Simulation summary

ωB97M-V/C-PCM//B3LYP-D4 gives the aqueous-phase indium–arsenic bond oxidation of In(OH)2(H2O)-AsH2 (a model cluster for InAs) with H2O2 as the oxidizing agent and H3O⁺ present (3 extra waters included explicitly, relative to the preassociated etchant at 1 M, multistep oxidation path) (remark: this method missed its lab check; the change with temperature is unreliable; B3LYP-D4 and ωB97M-V disagree, so the saddle may be misplaced; probably too high, as this functional overestimates saddles with a long O-O bond; the metal has fewer neighbors than in many solids, so may react far more easily than its film; the metal may hold too few waters; ωB97M-V's barriers on metals are below measured ones) a log10 of the Eyring rate constant per bond (s⁻¹) at 80 °C and 1 M preassociated etchant of -3.5.
ωB97M-V/C-PCM//B3LYP-D4 predicts that the aqueous cleavage of the Si-O bond of Si(C(CH3)3)(CH3)2-OSiH3 (a cluster model of a silylated oxide or low-k film) by water (helped by H3PO4) (3 additional explicit water molecules, 1 M etchant, direct pathway without adduct formation) (remark: this method missed its lab check; the change with temperature is unreliable) has a log10 of the Eyring rate constant per bond (s⁻¹) at 80 °C and 1 M etchant of -8.2 and a log10 of the Eyring rate constant per bond (s⁻¹) at 160 °C and 1 M etchant of -6.2.
PBE0-D3(BJ)/SMD//B3LYP-D4 predicts that the Si-Si bond-breaking attack of HF2⁻(aq) on the Si(SiH3)(OH)2-SiH3 cluster model of silicon (2 additional explicit H₂O, etchant at 1 mol L⁻¹, associative reaction path) (remark: this method missed its lab check; the change with temperature is unreliable) has a log10 of the Eyring rate constant per bond (s⁻¹) at 80 °C and 1 M etchant of 3.0.
ωB97M-V/SMD//B3LYP-D4 gives attack of F⁻ in water that cleaves the Si–N bond at the Si(OH)-NH corner of a Si4(NH)6 cage (a model of silicon nitride with the other corners H-capped) (3 additional explicit H₂O, etchant at 1 mol L⁻¹, associative reaction path) (remark: this method missed its lab check; ωB97M-V's Si-N barriers are far below those from measured etch rates) a log10 of the Eyring rate constant per bond (s⁻¹) at 25 °C and 1 M etchant of 3.3 and a log10 k_Eyring (second order, per bond, k in L mol⁻¹ s⁻¹, dilute limit, 25 °C) of 3.3.
r2SCAN-D4/SMD//B3LYP-D4 gives the wet-etch step in which HF in water breaks the Zr-O bond of the ZrO2 cluster model ZrF3-OZr(OH)3 (1 M etchant, 3 more waters treated explicitly, bond from the metal to the incoming group forms first) (remark: this method missed its lab check; the change with temperature is unreliable; the metal has fewer neighbors than in many solids, so may react far more easily than its film; the metal may hold too few waters; ωB97M-V's barriers on metals are below measured ones; forms with a further bridge, which can be much lower, were left out) a log10 of the Eyring rate constant per bond (s⁻¹) at 80 °C and 1 M etchant of 4.8.
PBE0-D3(BJ)/SMD//B3LYP-D4 gives Si–Si cleavage through NH3-assisted water attack on SiF3-SiH3 (a molecular model of silicon) in aqueous solution (3 additional explicit H₂O, etchant at 1 mol L⁻¹, associative reaction path) (remark: this method missed its lab check; the change with temperature is unreliable) a log10 of the Eyring rate constant per bond (s⁻¹) at 80 °C and 1 M etchant of 2.2.
LC-ωPBE-D3(BJ)/SMD//B3LYP-D4 predicts that the aqueous oxidation of the Si-Si bond of SiH(OH)-Si on an edge of a ten-atom cage cut from silicon and capped with H, as on a (100) face (a cluster model of silicon) by H2O2 with NH3 (3 further explicit waters, etchant at 1 mol/L, its parts already together, multistep oxidation) (remark: this method missed its lab check; the change with temperature is unreliable) has a log10 of the Eyring rate constant per bond (s⁻¹) at 80 °C and 1 M preassociated etchant of 2.2.